Computed values

| Crystal | Symmetry | System | Functional | Remark | Result |
|---|---|---|---|---|---|
| amorphous Si₃N₄ film surface with NH₂ and NH site densities of 4.3 and 4.3 nm⁻², respectively | - | reaction [C4H10N]H* + HfCp(NMe2)3 → [C4H10N]Hf(C5H5)(NMe2)2* + HNMe2 (HfCp(NMe2)3 = (cyclopentadienyl)tris(dimethylamido)hafnium) at a full inhibitor layer of butylamine (bound by BuNH2 → C4H11N*; 1.7 per nm²), 1.16 nm² cell | r²SCAN+rVV10 | not checked against measurements; an unconfirmed saddle; its edge-sharing tetrahedra may be unusually reactive; one patch of a glass that a learned potential made; other bonds change too; the slab has a lower form | ΔE‡ relative to the separated reactants -0.02 eV; ETS − EIS, with the adsorbed state as initial state (IS) 1.05 eV |
| a-Al₂O₃ with an OH site density of 7.2 sites/nm² | - | inhibitor layer of tris(dimethylamino)(methyl)silane (bound by SiMe(NMe2)3 + H* → SiC5H15N2* + C2H7N), 1.11 nm² cell | HSE06-D3(BJ)//r²SCAN+rVV10 | r2SCAN+rVV10 missed its lab check on layers' densities and losses; one patch of a glass that a learned potential made; the slab has a lower form | ΔE_rxn per added molecule, 0 → 0.9 nm⁻² -1.61 eV |
| reaction MoBr₄* + SiH₃* → MoBr₃* + SiH₃Br* on the Si-terminated tetragonal MoSi₂(112) surface | - | - | optB88-vdW//rev-vdW-DF2 | this method puts whole depositions too far uphill | reaction energy for separately adsorbed reactants and products -0.69 eV |
| 4H-SiC | No. 186 | (V_Si + N_C) complex, 4H polytype, charge 0, spin 3/2, on the hexagonal site of C and the quasi-cubic site of Si, about Cs symmetry, nucleus: Si with 4 C at 1.84 to 1.89 Å, 1.84 Å from the atom with the most spin, mean of 3 alike | r²SCAN on HSE06 geometries | a state with opposed spins is lower; not HSE06's ground state | local spin population from Voronoi analysis 0.006 electrons |